Computed values

Compound  Space group  System  Theory  Remark  Result
Ag8Cu  C2/m  +4.5% isotropic strain within the (100) plane  r2SCAN meta-GGA  doubtful: two programs disagree under PBEsol  lattice parameter a 9.531 angstrom; shortest Cu–neighbor distance in the first coordination shell 2.661 angstrom; maximum distance from Cu to its first-shell neighbors 3.094 angstrom
CaLaFe4Ge4  P4/mmm  -  optB86b-vdW+SOC  -  magnetization M 0.18 μB per atom
C4H9N7  P21/m  under an applied pressure of 4 GPa  r2SCAN+rVV10  doubtful  harmonic average of the effective mass of holes over crystal directions 6.790 m_e
Cu2Ni3Sn2  C2/m  -  r2SCAN meta-GGA  -  V/N 15.7 Å3/atom
YI3  P63/m  with the lattice vectors of NpI3  DFT (PBEsol)  -  lowest Γ-point phonon frequency excluding acoustic modes (imaginary reported as negative) 52.78 cm⁻¹
Zr4VB3N2  R-3m  -  PBEsol+DMFT  -  calculated band gap E_g 0.00 eV
Y2PdZnO6  R-3  -  DFT (PBEsol)  -  Hill-averaged shear modulus G_H 41.77 GPa; E_VRH 112.2 GPa; elastic stiffness c11 257.1 GPa; elastic stiffness c12 153.9 GPa; elastic stiffness c13 76.70 GPa
TiAg2Al5  I4/mmm  -  HSE12  -  lowest Γ-point phonon frequency excluding acoustic modes (imaginary reported as negative) 88.96 cm⁻¹
Sr2ZnH6  I4/mmm  -  PET-MAD-S 1.6 (machine-learned potential)  -  elastic stiffness c44 33.98 GPa; ν_H 0.230; aggregate compressional wave velocity V_P 4.455 km s⁻¹; transverse wave speed c_T in a polycrystalline solid 2.637 km s⁻¹; θ_D from the mean sound velocity 381.9 K
GaSb2Se  C2/m  P-1 symmetry prior to optimization  SevenNet-l3i5 (machine-learned potential)  doubtful: it relaxed to a cell whose proportions differ from the given one's by over 8%  V/N 33.5 Å3/atom
TlPdF3  Pm-3m  -  r2SCAN meta-GGA  -  N(E) within ~0.2 eV of E_F 0.288 states/eV per atom; Hill-averaged shear modulus G_H 20.10 GPa; E_VRH 55.90 GPa; elastic stiffness c11 128.1 GPa; elastic stiffness c12 63.36 GPa; elastic stiffness c44 14.47 GPa
W2CoPd4Cu  P4/mmm  -  EAM (force field)  -  lowest Γ-point phonon frequency excluding acoustic modes (imaginary reported as negative) 84.63 cm⁻¹
FeZn12  Im-3  -  r2SCAN meta-GGA  -  N(E) within ~0.4 eV of E_F 0.336 states/eV per atom; near-E_F spin polarization -6.13 %; maximum atom-resolved spin moment 2.587 μB
TiRu4Ge3  Pmmm  -  r2SCAN meta-GGA  -  lattice parameter a 3.052 angstrom; unit-cell edge length b 4.235 angstrom; lattice parameter c 8.530 angstrom; density 10.09 g cm⁻³; average nearest-neighbor distance ⟨d_NN⟩ 2.601 angstrom
C2Cl4N3P  Cmcm  under an applied pressure of 1.5 GPa  rVV10  -  V/N 17.6 Å3/atom
LiZrPtGa  F-43m  -  r2SCAN meta-GGA  -  electron effective mass m* 1.85 m_e
C12H12S4  P21/c  under an applied pressure of 1 GPa  MS0  -  calculated band gap E_g 1.85 eV
Ti4Al  I4/mmm  -  vdW-DF2  -  calculated band gap E_g 0.00 eV
ordered Cd0.125Mg0.875S0.75Se0.25  P3m1  -  DFT (PBEsol)  -  V/N 23.7 Å3/atom
U4ReOsAl6  P-3m1  uniaxial [0001] strain of +1.5%  DFT (PBEsol)  -  lattice parameter a 5.192 angstrom; lattice parameter c 9.116 angstrom; density 11.63 g cm⁻³; average nearest-neighbor distance ⟨d_NN⟩ 2.757 angstrom; shortest Os–neighbor distance in the first coordination shell 2.716 angstrom; maximum distance from Os to its first-shell neighbors 3.024 angstrom
V2PdSi2  P4/mbm  -2.25% (001) biaxial strain, out-of-plane dimension fixed  MGGAC  -  N(E) within ~0.2 eV of E_F 0.800 states/eV per atom
La2Zr2O7  C2/m  -  r2SCAN meta-GGA  doubtful  harmonic average of the effective mass of holes over crystal directions 1.679 m_e
Fe7Pd2  P-3m1  -  SevenNet-l3i5 (machine-learned potential)  -  K_0 155 GPa
Y5ScIn2O2  Amm2  -  HSE06 hybrid DFT  -  formation energy -1.47 eV atom⁻¹